[rVV10] AsS2 (space group R-3m): density of states within about 0.2 eV of the Fermi energy = 0.597 states/eV per atom
[rSCAN] In4Se3 (space group R-3m) (remark: doubtful): density of states within about 0.2 eV of the Fermi energy = 0.401 states/eV per atom
[DFT (PBEsol)] Co4Cu3 (space group I4/mmm), uniaxial [100] strain of -2%: density of states within about 0.2 eV of the Fermi energy = 0.984 states/eV per atom, spin polarization near EF = -63.83 %, max. atomic spin moment ms = 1.530 μB, strain energy per atom = 2.821 meV atom⁻¹, uniaxial tensile stress (negative in compression) = -3.930 GPa
[rVV10] TaTi2Se6 (space group C2/m), under biaxial strain of -3.6% in the (001) plane, other dimensions fixed: density of states within about 0.2 eV of the Fermi energy = 0.434 states/eV per atom, strain energy per atom = 19.99 meV atom⁻¹, average in-plane stress (tensile positive) = -4.241 GPa
[LAK] K3MoS4 (space group I-43m): density of states within about 0.2 eV of the Fermi energy = 0.459 states/eV per atom, spin polarization near EF = 100 %, max. atomic spin moment ms = 0.866 μB
[DFT (r2SCAN)] Nb2VC (space group P63/mmc): density of states within about 0.2 eV of the Fermi energy = 0.604 states/eV per atom, spin polarization near EF = 30.38 %, max. atomic spin moment ms = 1.820 μB
[DFT (PBEsol)] Ca2MgPt4Ge3 (space group P-4m2), -3% biaxial strain parallel to (110): density of states within about 0.2 eV of the Fermi energy = 0.456 states/eV per atom, average in-plane stress (tensile positive) = -1.386 GPa
[LAK] Cd4SSe2Te (space group P4/mmm), pressurized to 1.5 GPa: density of states within about 0.2 eV of the Fermi energy = 0.069 states/eV per atom
[TM] Hf3Ti3CoSeS (space group P-6), +1.6% biaxial strain parallel to (0001): density of states within about 0.2 eV of the Fermi energy = 0.607 states/eV per atom
[rev-vdW-DF2] TcPt3O6 (space group Cmmm), +1.5% biaxial strain parallel to (010): density of states within about 0.2 eV of the Fermi energy = 0.459 states/eV per atom, strain energy per atom = 5.127 meV atom⁻¹, average in-plane stress (tensile positive) = 4.867 GPa
[OFR2] YbAu2 (space group P6/mmm): density of states within about 0.2 eV of the Fermi energy = 0.256 states/eV per atom, mean Fermi speed = 9.457 10⁵ m/s
[r2SCAN+SOC] Ti6CoBi (space group Pm-3), pressurized to 6 GPa (remark: doubtful: the average over energy may be far from the value at the Fermi level itself, and can even change the other way): density of states within about 0.2 eV of the Fermi energy = 0.973 states/eV per atom
[DFT (PBEsol)] Hf2Ir3Ni3 (space group Pmmm), +0.75% biaxial strain in the (010) plane: density of states within about 0.2 eV of the Fermi energy = 0.853 states/eV per atom, strain energy per atom = 1.763 meV atom⁻¹, average in-plane stress (tensile positive) = 2.648 GPa
[DFT (r2SCAN)] KPbTa2O6 (space group Fm-3m), uniaxial [110] strain of +2%: density of states within about 0.2 eV of the Fermi energy = 0.238 states/eV per atom, strain energy per atom = 3.400 meV atom⁻¹, uniaxial tensile stress (negative in compression) = 4.279 GPa
[r2SCAN+SOC] Pb2TiRuO6 (space group P4/mmm): density of states within about 0.2 eV of the Fermi energy = 0.139 states/eV per atom, max. atomic spin moment ms = 1.396 μB, max. abs. orbital moment on a single atom = 0.012 μB
[WC] C15 UAl2, uniaxial [001] strain of +2.4%: density of states within about 0.2 eV of the Fermi energy = 1.769 states/eV per atom, spin polarization near EF = 38.09 %, max. atomic spin moment ms = 1.995 μB
[HSEsol] MgTaCo2 (space group Fm-3m): density of states within about 0.2 eV of the Fermi energy = 0.275 states/eV per atom, spin polarization near EF = 55.63 %, max. atomic spin moment ms = 1.107 μB
[rev-vdW-DF2] NbSeS (space group R-3m): density of states within about 0.2 eV of the Fermi energy = 0.619 states/eV per atom
[r2SCAN+rVV10] Pb2CGe (space group R3m), uniaxial [0001] strain of -0.75%: density of states within about 0.2 eV of the Fermi energy = 0.214 states/eV per atom, mean Fermi speed = 5.772 10⁵ m/s
[DFT (PBEsol)] Ir4Ni3Ag (space group P-4m2): density of states within about 0.2 eV of the Fermi energy = 1.141 states/eV per atom
[GFN1-xTB (tight binding)] Ge3Si3C2 (space group Pm), +0.5% biaxial strain parallel to (001): density of states within about 0.2 eV of the Fermi energy = 0.148 states/eV per atom, strain energy per atom = 0.345 meV atom⁻¹, average in-plane stress (tensile positive) = 0.680 GPa
[DFT (PBEsol)] MgCu2PbSe4 (space group I-4): density of states within about 0.2 eV of the Fermi energy = 0.306 states/eV per atom
[hybrid DFT (HSE06)] Si2CSn (space group Pmm2), pressurized to 1.5 GPa (remark: doubtful: the average over energy may be far from the value at the Fermi level itself, and can even change the other way): density of states within about 0.2 eV of the Fermi energy = 0.313 states/eV per atom
[vdW-DF-C09] Mg5AgIn (space group P4/mmm): density of states within about 0.2 eV of the Fermi energy = 0.323 states/eV per atom
[TPSS] MoSiC2 (space group P-4m2), pressurized to 5 GPa: density of states within about 0.2 eV of the Fermi energy = 0.709 states/eV per atom, mean Fermi speed = 3.772 10⁵ m/s
[DFT (PBEsol)] HfNi7 (space group P-6m2): density of states within about 0.2 eV of the Fermi energy = 1.537 states/eV per atom, spin polarization near EF = -45.12 %, G_VRH = 72.01 GPa, VRH Young's modulus = 193.8 GPa, single-crystal elastic constant C11 = 305.0 GPa, single-crystal elastic constant C12 = 169.3 GPa
[LDA (VWN)] CeBiO2Te (space group P21/m): density of states within about 0.2 eV of the Fermi energy = 1.879 states/eV per atom, spin polarization near EF = 81.43 %, max. atomic spin moment ms = 0.685 μB
[HSEsol] Nb2C (space group P-3m1), under biaxial strain of +2% in the (11-20) plane, other dimensions fixed: density of states within about 0.2 eV of the Fermi energy = 0.216 states/eV per atom, mean Fermi speed = 3.469 10⁵ m/s, strain energy per atom = 19.30 meV atom⁻¹, average in-plane stress (tensile positive) = 10.90 GPa
[DFT (r2SCAN)] Au2CuSn (space group Fm-3m), at 4 GPa: density of states within about 0.2 eV of the Fermi energy = 0.257 states/eV per atom, mean Fermi speed = 9.943 10⁵ m/s
[rev-vdW-DF2] AgNbS3 (space group P21/m): density of states within about 0.2 eV of the Fermi energy = 0.122 states/eV per atom
[SOGGA11] orthorhombic NiGe (space group Pnma), +1.2% shear strain between [100] and [001]: density of states within about 0.2 eV of the Fermi energy = 0.326 states/eV per atom
[TM] WPd6Ga (space group P4/mmm), -1% biaxial strain parallel to (100): density of states within about 0.2 eV of the Fermi energy = 0.700 states/eV per atom